DFT results

We ran HSE06 on alpha-bismuth orthotantalate and found that its net moment is 0.00 μB/atom.

We ran r2SCAN on rhombohedral caesium lead fluoride and found that its net moment is 0.00 μB/atom.

When NbMoS4 (Pm) is calculated with optB86b-vdW, the net moment is 0.00 μB/atom.

We ran r2SCAN on barium chromium titanium oxide (Ba2Cr2Ti4O13) (C2/m, monoclinic) and found that its net moment is 0.00 μB/atom.

We ran r2SCAN on Zr2CoNi (Fm-3m) and found that its net moment is 0.03 μB/atom.

When lead tin telluride (PbSn4Te5) (I4/mmm, tetragonal) is calculated with r²SCAN+rVV10, the net moment is 0.00 μB/atom.

When zinc aluminum sulfide (Zn3Al2S6) (Cm, monoclinic) is calculated with r2SCAN, the net moment is 0.00 μB/atom.

We ran r2SCAN on niobium manganese silicide (NbMnSi) (P-62m, hexagonal) and found that its net moment is 0.00 μB/atom.

When Dy2Zr2O7 (Fd-3m) is calculated with HSE06 (remark: 4f moments left out), the net moment is 0.00 μB/atom.

We ran r2SCAN on AuCu3-type Pd3Pu (Pm-3m, cubic) and found that its net moment is 0.00 μB/atom.

When calcium tin oxide (CaSn2O3) (Pnma, orthorhombic) is calculated with HSE06+D3, the net moment is 0.00 μB/atom.

When La3Mo2O10 (P1) is calculated with r²SCAN+U (remark: the magnetic order is undecided), the net moment is 0.07 μB/atom.

We ran HSE06 on Cu2MgSiTe4 (I-4) and found that its net moment is 0.00 μB/atom.

We ran r²SCAN+rVV10 on yttrium bismuth selenide (Y5Bi4Se) (R-3m, rhombohedral) and found that its net moment is 0.00 μB/atom.

When PuSbTe (P4/nmm, tetragonal) is calculated with r2SCAN, the net moment is 0.00 μB/atom.

When perovskite holmium scandium oxide is calculated with HSE06 (remark: 4f moments left out), the net moment is 0.00 μB/atom.